Simulation summary

Within r2SCAN, Mo<sub>5</sub>PtGe<sub>2</sub> in I4/mcm is found to have an E<sub>form</sub> of -0.1 eV per atom.
Fe<sub>2</sub>P in P-62m was studied in r2SCAN, where its G equals 117 GPa and its E equals 299 GPa.
CuMnS2 in Cm was studied in r2SCAN, where its crystal density equals 4.37 g/cm³, its E<sub>hull</sub> (compound itself excluded from the hull) equals 26 meV atom⁻¹, its energy of cohesion equals 3.94 eV per atom and its density of states at the Fermi energy equals 0.29 per eV per atom.
AcCo<sub>2</sub>Si<sub>2</sub> in P2<sub>1</sub>/c was studied in r2SCAN, where its atomic volume equals 17 Å3/atom.
Ti<sub>4</sub>N<sub>5</sub> in I4/m was studied in r2SCAN, where its G equals 167 GPa and its E equals 406 GPa.
AgCu9Be5Si5Te20 in I-4 was studied in HSE06, where its calculated E<sub>g</sub> equals 1.4 eV.
Within r2SCAN, SrLaAlTiO<sub>6</sub> in P4mm is found to have a crystal density of 5.77 g/cm³, an E<sub>hull</sub> (compound itself excluded from the hull) of 15 meV atom⁻¹ and an energy of cohesion of 6.63 eV per atom.
Within r2SCAN, the ordered Mg<sub>0.5</sub>Zn<sub>0.5</sub>SiN<sub>2</sub> (230) surface in Pc (remark: may be polar) is found to have a surface energy of 2.4 J m-2.
Within RPBE, the (10-11) surface of CaEu2Ag2 in R-3 is found to have a non-dissociative N<sub>2</sub> adsorption energy with the RPBE functional of -1.16 eV.
the TiW<sub>4</sub>C<sub>5</sub> (10-10) surface in P6<sub>3</sub>/mmc was studied in r2SCAN, where its surface energy equals 3.5 J m-2.
Within r2SCAN, the V<sub>4</sub>O<sub>9</sub> (001) surface in C2/m is found to have a workfunction of 6.7 eV.
WMn<sub>4</sub>Sn<sub>4</sub> in C2/m was studied in r2SCAN (remark: the magnetic order is undecided), where its magnetic moment equals 0.1 μB per atom.
Within r2SCAN, AlHfTa<sub>5</sub>O<sub>16</sub> in P2 is found to have an E<sub>form</sub> of -3.2 eV per atom.
Within r2SCAN+rVV10, Ti<sub>5</sub>Fe<sub>2</sub>Ru<sub>8</sub>Sn<sub>2</sub>Si<sub>3</sub> in R-3m is found to have an incompressibility of 234 GPa.
Within r2SCAN+rVV10, Tl<sub>3</sub>AsSe<sub>3</sub> in R3m is found to have a calculated E<sub>g</sub> of 0.7 eV. In the lab, Tl3AsSe3 (R3m) shows a band gap of 1.3 eV.
Within r2SCAN, Nb<sub>2</sub>AuC in Cmcm is found to have a crystal density of 11.17 g/cm³, an E<sub>hull</sub> (compound itself excluded from the hull) of -42 meV atom⁻¹, an energy of cohesion of 6.49 eV per atom and a density of states at the Fermi energy of 0.49 per eV per atom.